At the r²SCAN level, ScOsP (Pnma) shows an atomic volume of 15 A^3/atom.